According to r2SCAN with semicore states, an O atom (bonded to 4 In at 2.15 to 2.35 Å) in InGaZnO4 (amorphous, quench rate = 3 K/ps) (quenched, defect-free, sample ID 5) (remark: such values missed their lab check; a learned potential made the glass) has a C_Q (e²qQ/h) of ¹⁷O of 2.98 MHz.

At the ωB97M-V/C-PCM//B3LYP-D4 level, the aqueous cleavage of the Si-O bond of Si(OH)2F-OSi(OH)3 (a cluster model of SiO2) by H2F3⁻ (3 further explicit waters, etchant at 1 mol/L, an alternative to the lowest path found, associative path) (remark: this method missed its lab check) shows a Δ‡G at 25 °C (greatest increase from the reactants or any preceding local minimum) of 39.9 kJ mol⁻¹.

According to PBEsol + Boltzmann transport with electron-phonon scattering, NiB (nickel monoboride) [Cmcm, orthorhombic] (a < c < b) (remark: the same calculation in r2SCAN missed its lab check) has a ρ_ph along the a axis at 295 K of 12.3 micro-ohm cm, an electron-phonon resistivity at 295 K along [010] of 9.72 micro-ohm cm, an electron-phonon resistivity at 295 K along [001] of 8.22 micro-ohm cm, a phonon-limited electrical resistivity at 295 K from the direction-averaged conductivity of 9.80 micro-ohm cm and a phonon-limited electron mean free path at 295 K, calculated as ρλ divided by the phonon-limited resistivity of 11.1 nm.

According to one-shot HSE06 on r2SCAN+rVV10 orbitals and geometries, a freestanding HfO2 membrane with (001) faces and 6 cation layers, derived from the monoclinic P21/c polymorph (2×1 cell, bare, doped with 2 Y for Hf and 1 O vacancy per 53 Å² cell, dopants in the middle layers) (remark: not checked against measurements; the doped film is only metastable; the k-mesh can miss a band edge) has an IP (surface with the higher vacuum level) of 8.18 eV, an ionization energy (IE) on the side with the lower vacuum energy of 8.03 eV, an electron affinity E_ea of the termination with the higher vacuum energy of 3.13 eV, an electron affinity χ at the face with the lower vacuum level of 2.98 eV and a calculated band gap (counting any surface states) of 5.0 eV.

According to RPBE//rev-vdW-DF2, the splitting of adsorbed H2 into 2 adsorbed hydrogen atoms on the iridium (111) surface carrying 7.8 CH species per square nanometer (surface cell area 1.03 nm²) (remark: a stray imaginary mode, so a lower structure may lie near; the saddle is mainly another motion than the bond's breaking) has a barrier height from the adsorbed reactant to the transition state of 0.52 eV, an E_a of the reverse step, with the products adsorbed apart as the reference of 0.80 eV and an apparent activation barrier, referenced to the gas-phase reactant of 0.45 eV.

At the RPBE on r2SCAN+rVV10 geometries level, a (001)-oriented SrRuO3/P4mm-BaTiO3/SrRuO3 heterostructure with SrO-terminated electrodes under short-circuit boundary conditions (thickness 17 cation planes, terminated by TiO2, in-plane biaxial strain -1%, SrRuO3 in the cubic perovskite structure strained to match the ferroelectric, abrupt junctions, single-domain state) (remark: the same calculation in HSE06 missed its lab check; sensitive to spin; a band edge is near the Fermi level in r2SCAN+rVV10, so carriers may spill into the film) shows an electron SBH at the interface on the tail side of the polarization vector of 1.02 eV, an electron Schottky barrier height with polarization pointing toward the interface of 0.10 eV, an E_F − E_V at the interface that the polarisation points away from of 0.90 eV and an E_F − E_V at the interface that the polarisation points towards of 1.81 eV.

At the r2SCAN level, the •Ge≡Ge3 defect near the HfO2/Ge(001) interface (0.7 Å into the Ge from interface 2, the lower (001) face of Ge against HfO2, total charge 0, reaction: Ge• + H2 → Ge-H + H) (remark: one path at one site in one model; the released atom ends up bonded, not free; an end point may not be fully relaxed; the path dips below its end; not checked against measurements) shows a final-state energy relative to the isolated neutral dangling bond and gas-phase H2 of 0.75 eV.

According to HSE06 on r2SCAN+rVV10 geometries, Ta in place of Hf paired with N in place of O at the 180° domain wall on (010) in polar orthorhombic (Pca21) HfO2 (with the tetragonal pattern reversed and the polar layers in register, which is locally Pbca, charge 0, defect at (0, 0, 0) and (0.25, -0.25, -0.25) of the non-polar parent's cell, 3-fold O site, one defect per 53 Å² of wall) (remark: not checked against measurements) has an E_bind (defect–wall, positive when attractive) of -0.005 eV and an absolute energy difference between the two domains of 0.451 eV.

According to r2SCAN, Ta on Ti's site in amorphous Ti42C17N41 (mean over sites) (remark: a learned potential made the glass) has a Bader charge of Ta of 2.18 e, a Bader volume of Ta of 11.1 Å^3, a magnetic moment of Ta of 0.0 Bohr magnetons and a distance between Ta and the closest atom of 2.01 angstrom.

According to HSE06 (partly with r2SCAN force constants) + T-matrix and Boltzmann transport, a substitutional P impurity at the Sb site (PSb) in zinc-blende gallium(III) antimonide [F-43m, cubic] (neutral, defect concentration 1 × 10²⁰ cm⁻³) (remark: the same calculation in r2SCAN missed its lab check) has a decrease in the lattice contribution to the thermal conductivity at 300 K of 28 % and a defect contribution to the thermal resistivity at 300 K of 9.5 m K/kW.

At the PBEsol Born charges level, the cell's unreacted O-H bonds (1, held in place) around the step O-H* + HfCl4 → O-HfCl3* + HCl on Si(100)-(2×1), with one OH and one H on each dimer, and every OH on the same side of the row (1.2 nm² cell) (remark: not checked against measurements; rough, from few k-points) shows a sum of the infrared intensities of their stretching vibrations before the step, for light polarized along the surface normal of 17 km/mol.

At the PBEsol level, zinc and zirconium co-doped GaN, rocksalt phase, at 16.7% and 16.7% of the cation sites, respectively (σ = 0, single SQS configuration, Ga32Zn8Zr8N48) (remark: the same calculation in r2SCAN+rVV10 missed its lab check) shows an energy referenced to the wurtzite polymorph of 498.0 meV per formula unit.